First-principles data

| Crystal | Space group | System | Method | Remark | Result |
|---|---|---|---|---|---|
| pristine α-MoO<sub>3</sub>(010) | - | ligand transfer O* + BBr3 → O-BBr2* + Br*, which hands Br to a top Mo atom (originally bonded to 6 O), 1.29 nm² supercell | r²SCAN+rVV10 | not checked against measurements; a higher saddle may lie on the way; the saddle covers only part of the step; the slab may be too thin | reverse barrier 0.19 eV |
| Mo | Im-3m, no. 229 | - | DFT (r2SCAN) | not checked against measurements | Mo Frenkel pair formation energy (defects far apart) 10.85 eV |
| NF<sub>3</sub> on (2×1) Si<sub>0.5</sub>Ge<sub>0.5</sub>(100) with the dimer dangling bonds saturated by hydrogen, one H per dimer atom | - | coverage 0.82 per nm², reacted: split into NF2 (on Ge) and F (on Si), 1 F-N bond opened | HSE06-D3//r²SCAN+rVV10 | not checked against measurements; one random arrangement of the alloy; other products may be lower | reactive adsorption energy from the gas (negative if exothermic) -2.76 eV |
| hydroxylated α-cristobalite SiO<sub>2</sub>(101) with 4.9 single silanols per nm² | - | etch step (*O)2SiF2 + HF(g) → (*O)SiF3 + *OH (HF breaking the Si-O back bond; once the site has reacted with 1 HF), 1.63 nm² supercell | rev-vdW-DF2//r²SCAN+rVV10 | not checked against measurements | adsorption energy before reaction (negative if bound) -0.60 eV; reaction energy (from the separated reactants to the product) -0.22 eV; reaction energy (from the separated reactants to the product, at the best site found) -0.44 eV |
| CH<sub>3</sub>C(C)C(C)CH<sub>2</sub>(ads) → CH<sub>3</sub>C(C)C(C)CH(ads) + H(ads) on the Ru(10-11) surface | - | - | harmonic transition-state theory on r²SCAN+rVV10//rev-vdW-DF2 | the same calculation in rev-vdW-DF2 missed its lab check on barriers | log10 of the forward rate constant in s⁻¹ (200 °C) 7.3; log10 of the forward rate constant in s⁻¹ (300 °C) 8.4; log10 of the forward rate constant in s⁻¹ (400 °C) 9.1; log10 of the backward rate constant in s⁻¹ (300 °C, per site at unit coverages) 6.5 |
| amorphous In-Ga-Zn oxide (In:Ga:Zn = 1:3:6) | - | Zn atom (neighbours O at 1.89, 1.95 and 2.00 Å; H at 1.67 Å; nearest metal Zn at 3.01 Å; 1.67 Å from the defect) at an O vacancy holding one H (charge 0; as H on metal; the missing O was bonded to 1 In, 2 Ga and 1 Zn; nearest metals Ga at 1.7 Å, Ga at 1.9 Å, Zn at 1.9 Å, In at 2.6 Å and Ga at 3.2 Å) | HSE06 on r²SCAN geometries | not checked against measurements; a learned potential made the glass; the isotropic part lacks core polarization; this form is never the stable one in HSE06 | isotropic ⁶⁷Zn hyperfine coupling 36.6 MHz; principal ⁶⁷Zn hyperfine value (smallest in size) 31.4 MHz; principal ⁶⁷Zn hyperfine value (middle in size) 34.7 MHz; principal ⁶⁷Zn hyperfine value (largest in size) 43.6 MHz |
| Ia-3 phase of In<sub>2</sub>O<sub>3</sub> with titanium incorporated at 3.12% of its indium sites (9.5×10²⁰ dopants per cm³) | - | dopants: neutral and periodic, site neighbors: 6 O, lattice: undoped r2SCAN, site symmetry: 2, SOC: off | HSE06 on r²SCAN geometries | not checked against measurements; another form is close in energy, and other methods may prefer it | mean energy of the second-lowest Ti d level in the conduction band (above the valence band edge) 5.29 eV; bottom of the second-lowest Ti d level in the conduction band (above the valence band edge) 5.27 eV; top of the second-lowest Ti d level in the conduction band (above the valence band edge) 5.31 eV; filling of the second-lowest Ti d level in the conduction band 0.0 %; share on Ti of the second-lowest Ti d level in the conduction band 43 % |
| Si<sub>2</sub>CN<sub>4</sub> | Aea2, no. 41 | B atom occupying a N lattice site, Wyckoff 8b, 1 × C at ⟨d⟩ = 1.21 Å, all Δμ = 0 relative to the elements | hybrid DFT (HSE06) | not checked against measurements | formation energy with Fermi level in mid gap 3.81 eV; most stable charge with Fermi level in mid gap 1 e; formation energy with Fermi level at valence band top (charge +2) -0.47 eV; formation energy with Fermi level at valence band top (charge +1) 0.90 eV; formation energy with Fermi level at valence band top (charge 0) 3.96 eV; formation energy with Fermi level at valence band top (charge -1) 7.67 eV |